DFT results

With HSE06, we obtain for BaMgAg2Au3 (C2, monoclinic) a heat of formation of -0.41 eV per atom. With mBEEF, we obtain for KCoO2 (P63/mmc) a heat of formation of -1.49 eV per atom. Calculations on ZnLi7 (Fm-3m, cubic) with r²SCAN yield a heat of formation of -0.02 eV per atom. Calculations on GdScP2 (R-3m, rhombohedral) with HSE06 (remark: doubtful: it includes the strain energy of another functional's geometry) yield a heat of formation of -1.68 eV per atom. Calculations on Sc6ZrTa (Pmm2, orthorhombic) with HSE06 (remark: doubtful: it includes the strain energy of another functional's geometry) yield a heat of formation of 0.05 eV per atom. Calculations on Sn3SeTe2 (P-3m1, trigonal) with vdW-DF3-opt2 yield a heat of formation of -0.36 eV per atom. Calculations on K2TeCl4I2 (I4/mmm, tetragonal) with GGA-PBEsol yield a heat of formation of -1.16 eV per atom. Calculations on Zn3PbTe4 (P-43m, cubic) with GGA-PBEsol yield a heat of formation of -0.23 eV per atom. Calculations on ordered Ge0.75Sn0.25C (Pm, monoclinic) with GGA-PBEsol yield a heat of formation of 0.84 eV per atom. Calculations on Fe2Co2Ni3 (Cmmm, orthorhombic) with RPA@PBEsol (remark: doubtful: it includes the strain energy of another functional's geometry) yield a heat of formation of 0.00 eV per atom. With r²SCAN, we obtain for Pb2MgZn3S6 (Pm, monoclinic) a heat of formation of -0.92 eV per atom. Calculations on Zr5Al2Si3 (R-3m, rhombohedral) with GGA-PBEsol yield a heat of formation of -0.46 eV per atom. Calculations on CrCu2 (I4/mmm, tetragonal) with PET-OMat-S (machine-learned potential) yield a heat of formation of 0.31 eV per atom. With PET-OMAD-S (machine-learned potential), we obtain for Pd7Al (I4/mmm, tetragonal) a heat of formation of -0.34 eV per atom. Calculations on rutile TiO2 (P42/mnm) with GGA-PBEsol yield a heat of formation of -3.14 eV per atom. Experiment gives it a formation enthalpy of -218 kcal/mol (rutile, 298 K). Calculations on MgHf4N5 (I4/m, tetragonal) with GGA-PBEsol yield a heat of formation of -1.87 eV per atom. With WC, we obtain for Ga5PAs2Sb2 (I-4m2, tetragonal) (remark: doubtful: it includes the strain energy of another functional's geometry) a heat of formation of -0.21 eV per atom. Calculations on TlBiTe (Pnma, orthorhombic) with vdW-DF-cx (remark: doubtful: it includes the strain energy of another functional's geometry) yield a heat of formation of -0.11 eV per atom. With r²SCAN, we obtain for Mn2Au4Cu3 (C2/m, monoclinic) a heat of formation of -0.17 eV per atom. With r²SCAN, we obtain for SnWS3Se (R3m, rhombohedral) (remark: doubtful: it includes the strain energy of another functional's geometry) a heat of formation of -0.40 eV per atom. With HSE06, we obtain for Au2HgSiSSe3 (Cm, monoclinic) a heat of formation of -0.25 eV per atom. Calculations on La6YSe8 (Fm-3m, cubic) with LDA yield a heat of formation of -2.02 eV per atom. With LDA, we obtain for SrCrF6 (Fm-3m, cubic) (remark: doubtful: it includes the strain energy of another functional's geometry) a heat of formation of -3.19 eV per atom. Calculations on Ca2Ni4AgP3 (P-4m2) with PET-OMat-S (machine-learned potential) yield a heat of formation of -0.63 eV per atom.